Calculated properties

Within DFT-r2SCAN, bcc Mo Σ5 (210)[001] symmetrical tilt grain boundary with Ti impurity (1 solute atom per 0.89 nm²) (remark: not checked against measurements) is found to have a segregation energy to the free surface, referenced to a substitutional solute in bulk Mo, most favourable site on either fracture surface (negative favours segregation) of -0.24 eV.